Calculated properties

The reaction Ru(tmm)(CO)3 → C7H5O3Ru* + H* (by C-H scission; Ru(tmm)(CO)3 = tricarbonyl(trimethylenemethane)ruthenium) at a full inhibitor layer of butanoic acid (bound by nPrCOOH → C4H7O2* + ½ H2; 6.3 per nm²) on clean ruthenium (0001) surface (surface cell area 1.57 nm², p = 10 Pa) was studied in transition-state theory on r2SCAN+rVV10 (remark: not checked against measurements; from a constrained structure, not a true saddle; the inhibitors move aside, over an unknown barrier; with estimated vibrations), where its log10 of the frequency factor for reaction of the adsorbed molecule in s⁻¹ at 250 °C equals 12.5 and its log10[k(250 °C)/s⁻¹] for the adsorbed precursor state reacting equals -55.9.

Within transition-state theory on r2SCAN+rVV10, the reaction [C5H7O2]* + MoO2Cl2 → Cl* + [C5H7O2]MoO2Cl* at a full inhibitor layer of acetylacetone (enol) (bound by Hacac + OH* → C5H7O2* + H2O; 3.6 per nm²), less one molecule per cell, on a-Al2O3 (7.2 OH/nm²) (surface cell area 1.11 nm², p = 10 Pa) (remark: not checked against measurements; a surface atom is drawn up, over an unknown barrier; from a constrained structure, not a true saddle; one patch of a glass that a learned potential made; the slab has a lower form; the top may be a constrained point on the way into the layer; with estimated vibrations) is found to have a log10 of the frequency factor for reaction of the adsorbed molecule in s⁻¹ at 400 °C of 11.3.